Calculated properties

* AuHg2(20-23) [P6_3/mmc]: r2SCAN+rVV10 (remark: perhaps lowered by a distortion) surface energy σ 0.49 J/m2